{"formula": "NbPt2", "sg": "I4/mmm, tetragonal", "xc": "DFT-r2SCAN", "closest Pt–Pt contact distance [Å]": 2.74, "minimum Nb–Pt interatomic distance [Å]": 2.77}
{"formula": "Ta4CoRh5", "sg": "P-1", "xc": "DFT-r2SCAN", "minimum Ta–Co interatomic distance [Å]": 2.60, "minimum Ta–Rh interatomic distance [Å]": 2.61}
{"formula": "Mo3Nb3Ta2", "sg": "Immm, orthorhombic", "xc": "DFT-r2SCAN", "minimum Ta–Mo interatomic distance [Å]": 2.72, "minimum Nb–Mo interatomic distance [Å]": 2.74}
{"formula": "C8H6IN3", "sg": "Pna2_1, orthorhombic", "xc": "r2SCAN+rVV10", "minimum C–H interatomic distance [Å]": 1.08, "minimum C–N interatomic distance [Å]": 1.33, "closest N–N contact distance [Å]": 1.33, "closest C–C contact distance [Å]": 1.39, "minimum C–I interatomic distance [Å]": 2.06}
{"formula": "AlCu4La2Si3", "sg": "P-4m2, tetragonal", "xc": "DFT-r2SCAN", "minimum Cu–Si interatomic distance [Å]": 2.43, "minimum Cu–Al interatomic distance [Å]": 2.47, "minimum La–Si interatomic distance [Å]": 3.15}
{"formula": "Cl4GaHg2Li", "sg": "Fddd, orthorhombic", "xc": "r2SCAN+rVV10", "minimum Ga–Cl interatomic distance [Å]": 2.19, "minimum Li–Cl interatomic distance [Å]": 2.41, "minimum Hg–Cl interatomic distance [Å]": 3.53}
{"formula": "BiCe3Rb4Te8", "sg": "R-3m, rhombohedral", "xc": "r2SCAN+rVV10", "minimum Bi–Te interatomic distance [Å]": 3.18, "minimum Ce–Te interatomic distance [Å]": 3.21, "minimum Rb–Te interatomic distance [Å]": 3.64}
{"formula": "Li4MnO8V3", "sg": "C2/m, monoclinic", "xc": "r2SCAN+U", "minimum Mn–O interatomic distance [Å]": 1.95, "minimum V–O interatomic distance [Å]": 1.99, "minimum Li–O interatomic distance [Å]": 2.08}